First-principles data

- iron(III) phosphate (FePO4) in I-4, #82: r2SCAN+U magnetization M 0.00 μB/atom
- AlMnV2Zr2 in Cmcm, #63: r2SCAN magnetization M 0.00 μB/atom
- SnCs2Sb2 in Ibam, #72: r2SCAN+rVV10 magnetization M 0.00 μB/atom
- Ca9K in P4/mmm, #123: r2SCAN magnetization M 0.00 μB/atom
- V2TaO6 in P42/mnm, #136: r2SCAN+rVV10 magnetization M 0.33 μB/atom
- Mn2IrP2 in P42/nmc: r2SCAN magnetization M 0.00 μB/atom
- Ag2RuO6As in P-1, #2: r2SCAN magnetization M 0.00 μB/atom
- AlNi2NaO6 in C2/m, #12: PBEsol magnetization M 0.00 μB/atom
- K2GeTeO6 in R3, #146: r2SCANh magnetization M 0.00 μB/atom
- NdSn5Sb4 in R-3m: PBEsol (remark: 4f moments left out) magnetization M 0.00 μB/atom
- Pb10Si6O21Cl2 in P63/m, #176: r2SCAN+rVV10 magnetization M 0.00 μB/atom
- RuTi2P3 in R-3c, #167: r2SCAN magnetization M 0.00 μB/atom
- In7Si8O16Se7 in P-6, #174: r2SCAN+rVV10 magnetization M 0.00 μB/atom
- Au3Sb in Pm-3m, #221: r2SCAN magnetization M 0.00 μB/atom
- thallium calcium bromide (TlCaBr3) in R3c, #161: r2SCAN+rVV10 magnetization M 0.00 μB/atom
- CrLiF4 in I41md, #109: r2SCAN+U (remark: the magnetic order is undecided) magnetization M 0.50 μB/atom